First-principles data

formula; case; theory; remark; result
CH2C(CH)N(ads) → CH2C(C)N(ads) + H(ads) on hexagonal MoSi2(10-11) (Si termination); -; RPBE//rev-vdW-DF2; not checked against measurements; ΔE_rxn (species adsorbed separately) 0.37 eV
polar orthorhombic (Pca21) HfO2 with Lu on 6.25% of the cation sites and Ta on 6.25% of the cation sites; stress-free, one quasi-random Hf28Lu2Ta2O64 cell; r2SCAN+rVV10; -; "volume per cation 33.17 Å³; d_polar, anion average, referenced to fluorite sites 0.286 angstrom"
HfO2:Ti (Pca2₁, Ti on 6.25% of cation sites); (111) film, equibiaxial strain -3%, one SQS realization (Hf30Ti2O64), lowest unconstrained path found for polarization switching in 32 f.u.; HSE06 on r2SCAN+rVV10 geometries; "not checked against measurements; the path passes a structure below both polar states"; energy barrier for polarization reversal 18.5 meV per formula unit
the aqueous cleavage of the Si-C bond of Si(OH)2F-CH3 (a cluster model of a low-k organosilicate) by water; 3 further explicit waters, in pure water, an alternative to the lowest path found, associative path; LC-ωPBE-D3(BJ)/SMD//B3LYP-D4; this method missed its lab check; Gibbs energy of activation at 25 °C taken as the largest increase from the reactants or any preceding minimum 183.9 kJ/mol
product complex of the vapor-phase ligand redistribution ZrF4 + Si2H6 → ZrHF3 + SiH3SiH2F; singlet spin state; ωB97X-D3(BJ); -; "Si–F separation for the bond created by the reaction 1.67 angstrom; Mayer bond order of the new Si–F bond made by the reaction 0.82"
reaction Mo(PhMe)2(g) + 7 chd(g) → Mo(s) + 28/3 C6H6(g) + 8 H2(g); chd: 1,3-cyclohexadiene; ωB97M(2) with measured sublimation enthalpies; the same calculation in ωB97M-V missed its lab check; ΔH_298K for the reaction -1.88 eV
Ir(111) surface with a 1/4 ML (2×2) oxygen overlayer in fcc hollow sites; N atom (bonded to 2 C, and to Ir of the surface) of intact adsorbed pyridine, adsorbed at an areal density of 0.98/nm²; PBEsol ΔSCF on r2SCAN+rVV10 geometries; "not checked against measurements; at best metastable, as a reacted form is lower"; core-level N 1s binding-energy shift (relative to N bonded to 2 C in gaseous pyridine, after adding the adsorbate-free surface's work function) 0.56 eV
amorphous 1:1:2 indium-gallium-zinc oxide; "O atom (bonded to 1 In and 3 Zn; 3.49 Å from the defect) at an O vacancy holding one H (charge -1; as H on metal; the missing O was bonded to 1 Ga and 2 Zn; nearest metals Zn at 1.6 Å, Zn at 1.9 Å, Ga at 2.0 Å, Zn at 2.9 Å and Ga at 3.3 Å)"; DFT (r2SCAN); "such values missed their lab check; a learned potential made the glass; it may ionize in a larger cell; metals trap two of the electrons, and in HSE06 such forms are almost never as stable as charge +1"; "¹⁷O QCC (C_Q) -3.00 MHz; electric-field-gradient (EFG) asymmetry η 0.77"
amorphous SiO2 with 4.1 OH per nm²; reaction O-H* + SnCl4 → O-SnCl3* + HCl, 1.45 nm² cell; rev-vdW-DF2//r2SCAN+rVV10; "not checked against measurements; one patch of a glass that a learned potential made; the slab has a lower form"; "reaction energy before product desorption, relative to the separated reactants 0.04 eV; reaction energy including product desorption, relative to the separated reactants 0.33 eV; ΔE_des (gaseous product) 0.28 eV"
Ga-doped wurtzite AlN with Ga on 50% of cation sites; fully relaxed, single Al24Ga24N48 SQS, single domain; DFT (PBEsol); not checked against measurements; "elastic constant C11 360 GPa; elastic constant C12 132 GPa; elastic constant C13 98 GPa; elastic constant C33 378 GPa; elastic constant C44 99 GPa"
second intermediate in the aqueous cleavage of the Si-O bond of Si(OH)2F-OSi(OH)3 (a cluster model of SiO2) by water (helped by NH4⁺); "3 further explicit waters, etchant at 1 mol/L, associative path; at this point: adduct"; ωB97M-V/SMD//B3LYP-D4; -; "bond order (Wiberg) of the Si–O linkage to the departing fragment 0.54; central Si atomic charge (IAO) 1.91 e; IAO atomic charge on the departing O atom -1.04 e"
hydroxylated monoclinic ZrO2(-111) facet bearing 4.5 bridging OH groups per square nanometer; reaction O-H* + Hf(NMe2)4 → O-Hf(NMe2)3* + HNMe2 (Hf(NMe2)4 = tetrakis(dimethylamido)hafnium), simulation cell cross-section 1.33 nm²; rev-vdW-DF2//r2SCAN+rVV10; "not checked against measurements; the gaseous product is hardly bound there"; reaction energy before product desorption, relative to the separated reactants -2.60 eV
gas-phase dissociative electron attachment e⁻ + GaMe3(PMe3) → GaMe2(PMe3)⁻ + CH3; -; PBE0-D3(BJ)//ωB97X-D3(BJ); not checked against measurements; thermodynamic threshold (T = 0 K) 2.79 eV
amorphous Ga-Zn oxide (Ga:Zn = 5:1); "H atom (neighbours Ga at 1.55 Å (which has 4 O); nearest O at 2.36 and 2.46 Å) at interstitial H (charge -1; as H on metal; nearest metals Ga at 1.6 Å, Ga at 2.4 Å, Ga at 2.9 Å, Ga at 3.0 Å and Zn at 3.1 Å)"; DFT (r2SCAN); "such values missed their lab check, which had only other elements; a learned potential made the glass; usually not the lowest form at this charge"; "²H quadrupolar coupling constant (C_Q) 0.080 MHz; electric-field-gradient (EFG) asymmetry η 0.11"
wurtzite GaN:Ge with 18.8% cation-site substitution and 6.25% of cation sites vacant for charge compensation; fully relaxed, single Ga36Ge9N48 SQS, single domain; DFT (r2SCAN); not checked against measurements; "piezoelectric stress constant e33 0.72 C/m²; piezoelectric stress constant e31 -0.39 C/m²; piezoelectric stress constant e15 -0.27 C/m²; e31,eff of a substrate-clamped thin film -0.56 C/m²"
intermediate in the gas-phase formation of MoOClF3 and Al(CH3)2F from MoOF4 and Al(CH3)2Cl via ligand exchange; singlet, both breaking and forming bonds present; PBE0-D3(BJ)//ωB97X-D3(BJ); not checked against measurements; enthalpy minus the summed enthalpies of the isolated reactants, all at 298 K -95.3 kJ/mol